DFT results

A surface Ru atom (bonded to H, 6 Al and 4 Ru; level with the adsorbate-free surface's top heavy atom; one of 2 alike) beside reacted HI (split into I (on Ru) and H (on Ru)) on clean RuAl(110) surface (surface coverage 1.00 nm⁻²) was studied in PBEsol ΔSCF on r2SCAN+rVV10 geometries (remark: its lab check passed, but had no case like this; other products may be lower), where its core-level Ru 3d5/2 binding-energy shift (relative to the substrate's own line) equals -0.05 eV.
A Ru atom (bonded to 4 O) of intact adsorbed RuO4 on clean (110) surface of molybdenum (surface coverage 0.89 nm⁻²) was studied in r2SCAN ΔSCF on r2SCAN+rVV10 geometries (remark: not checked against measurements; partly dissociated, with a bond stretched by over 18%; at best metastable, as a reacted form is lower; less sure for a transition metal in a compound), where its core-level Ru 3d5/2 binding-energy shift (relative to Ru bonded to 4 O in gaseous RuO4, after adding the adsorbate-free surface's work function) equals -9.97 eV, its initial-state part of the Ru 3d5/2 shift (relative to Ru bonded to 4 O in gaseous RuO4, after adding the adsorbate-free surface's work function) equals -5.81 eV and its final-state (screening) part of the Ru 3d5/2 shift (relative to Ru bonded to 4 O in gaseous RuO4, after adding the adsorbate-free surface's work function) equals -4.16 eV.